We ran r2SCAN on cubic ScRu$_{2}$ (Fd-3m) and found that its density is 8.46 g/cm³, its energy above competing phases is 46 meV/atom, its cohesive energy is 5.89 eV/atom and its states at Fermi level is 0.80 per eV per atom.

We ran r2SCAN on cubic PtCu (Fd-3m) and found that its density is 15.69 g/cm³, its energy above competing phases is 20 meV/atom, its cohesive energy is 4.94 eV/atom and its states at Fermi level is 0.55 per eV per atom. Measurements on PtCu (hongshiite, R-3m) find a density of 15.75 g/cm³.